Task: estimate the DFT (r2SCAN) result for Ag at the Σ11 (113)[1-10] STGB of Cu (fcc) (occupying Cu lattice sites, 1.18 solutes per nm²).
Answer: d_min(Ag-Cu) 2.60 Å, Bader partial charge on the Ag solute -0.15 e and solute-induced expansion normal to the boundary (relative to the clean boundary) 0.04 Å